Simulation summary

* TiMo2AlC2 (P63/mmc): PBEsol formation energy -0.54 eV/atom